Computed values

Calculations on the point defect V_S in Ga2TeS4 (#87) with r2SCAN+rVV10 with HSE06 band edges yield a number of unpaired electrons (q = +2) of 0.00, a number of unpaired electrons (q = 0) of 0.00 and a number of unpaired electrons (q = -1) of 1.
Calculations on the point defect Cu_Y in Y3Al5O12 garnet with r2SCAN with HSE06 band edges yield a number of unpaired electrons (q = -1) of 1 and a number of unpaired electrons (q = -2) of 0.00.
With r2SCAN with HSE06 band edges, we obtain for the point defect Sb_Ge in wurtzite-stannite Cu2CdGeSe4 a number of unpaired electrons (q = +1) of 0.00 and a number of unpaired electrons (q = 0) of 1.
With r2SCAN+rVV10 with HSE06 band edges, we obtain for the point defect Sb_Se in AsSe2 (#5) (multiplicity 4, Wyckoff letter c, fractional position 0.03, 0.28, 0.93) a number of unpaired electrons (q = +1) of 0.00, a number of unpaired electrons (q = 0) of 1 and a number of unpaired electrons (q = -1) of 0.00.
With r2SCAN+rVV10 with HSE06 band edges, we obtain for the point defect N_O in laurionite-type Ba(OH)I a number of unpaired electrons (q = +2) of 1, a number of unpaired electrons (q = +1) of 0.00, a number of unpaired electrons (q = 0) of 1 and a number of unpaired electrons (q = -1) of 0.00.
With r2SCAN with HSE06 band edges, we obtain for N on O's site in beta-Al2TiO5 (Cmcm) (site 4c at 0 0.24 0.25) a number of unpaired electrons (q = +3) of 0.00, a number of unpaired electrons (q = +2) of 1, a number of unpaired electrons (q = +1) of 0.00 and a number of unpaired electrons (q = -1) of 0.00.
Calculations on the point defect Ga_Si in Ga4SiO8 (#12) with r2SCAN with HSE06 band edges (remark: further charges may be stable) yield a number of unpaired electrons (q = 0) of 1 and a number of unpaired electrons (q = -1) of 0.00.
Calculations on the point defect Mn_i in zinc blende GaAs (#216) with r2SCAN with HSE06 band edges (remark: further charges may be stable) yield a number of unpaired electrons (q = +2) of 5 and a number of unpaired electrons (q = +1) of 4.